Simulation summary

Formula  Space group  System  Theory  Remark  Result
4H-SiC  P6_3mc, No. 186  Ti_{i}, lowest-energy configuration for each charge state  DD-r²SCAN  not checked against measurements  lowest principal elastic dipole moment at charge +2 and EF = Ev (positive sign: defect expands the lattice) 8.9 eV; middle principal elastic dipole moment at charge +2, Fermi level at VBM (sign convention: positive expands the crystal) 23.1 eV; highest elastic dipole principal value for the defect with charge +2, Fermi level at the top of the valence band (expansion positive) 23.1 eV
hexagonal In3AgZr5  P6_3/mcm, No. 193  r²SCAN geometry  r2SCAN  -  Sharvin conductance per unit area through the (0001) plane 0.605 ×10¹⁵ S/m²; Sharvin conductance per unit area through the (10-10) plane 0.288 ×10¹⁵ S/m²; Sharvin conductance per unit area through the (11-20) plane 0.286 ×10¹⁵ S/m²; Sharvin conductance per unit area through the (10-11) plane 0.516 ×10¹⁵ S/m²